Compound; Case; Theory; Remark; Thermochemical threshold at 0 K [eV]
gas-phase ion-pair formation e⁻ + MeC≡CMe → CH3CC⁻ + CH3⁺ + e⁻; parent molecule: 2-butyne; ωB97M-V//ωB97X-D3(BJ); not checked against measurements; 12.37
dipolar dissociation (DD) channel e⁻ + AlF3 → F⁻ + [AlF2]⁺ + e⁻ (gas phase); -; B2GP-PLYP-D3(BJ)//ωB97X-D3(BJ); not checked against measurements; 11.90